Simulation summary

With r2SCAN, we obtain for P substituting for Se in Sn3Ge4SeTe6 (R3m) (1 in 4) a lattice constant a of 4.239 Å, a lattice constant c of 78.82 Å, a mean distance from the doped site to its 6 nearest neighbours of 2.870 Å and a change in volume per atom of -1.165 %. Calculations on cubic Nb1 Rh1 Sb1 (F-43m) with r2SCAN yield a lattice constant a of 6.191 Å, a density of 8.889 g/cm³, a mean distance to the nearest neighbour of 2.681 Å and a shortest distance between two atoms of 2.681 Å. Calculations on tetragonal Ru4 V1 Zr5 (P4/mmm) with PBEsol (remark: not the ground state; doubtful) yield a lattice constant a of 3.225 Å, a lattice constant c of 16.35 Å, a density of 8.902 g/cm³, a mean distance to the nearest neighbour of 2.797 Å and a shortest distance between two atoms of 2.782 Å. Calculations on boron replacing carbon in tetragonal C4 Hg1 N4 Se4 Zn1 (I-4) (1 out of 8) with r2SCAN yield a lattice constant a of 11.32 Å, a lattice constant c of 4.869 Å, a mean distance from the doped site to its nearest neighbour of 1.286 Å and a change in volume per atom of 0.073 %. Calculations on bismuth replacing zirconium in cubic zirconium vanadate (Pa-3) (1 out of 4) with r2SCAN yield a lattice constant a of 8.957 Å, a mean distance from the doped site to its 6 nearest neighbours of 2.191 Å and a change in volume per atom of 1.445 %. Calculations on yttrium replacing zirconium (4-fold site) in orthorhombic O8 Ti1 Zr3 (Fmm2) (1 out of 6) with r2SCAN yield a lattice constant a of 7.089 Å, a lattice constant b of 7.336 Å, a lattice constant c of 10.47 Å, a mean distance from the doped site to its 4 nearest neighbours of 2.249 Å and a change in volume per atom of 2.230 %. With r2SCAN+D3(BJ), we obtain for phosphorus replacing sulfur in monoclinic N2 Ni1 S2 (C2/m) (doped with 25% phosphorus) a lattice constant a of 5.903 Å, a lattice constant b of 3.374 Å and a mean distance from the doped site to its 3 nearest neighbours of 2.186 Å. With r2SCAN, we obtain for lithium replacing copper (12-fold site) in monoclinic Ag5 Cu3 (C2/m) (1 out of 9) a lattice constant a of 9.541 Å, a lattice constant b of 2.875 Å, a lattice constant c of 9.250 Å, a mean distance from the doped site to its 12 nearest neighbours of 2.694 Å and a change in volume per atom of 0.169 %.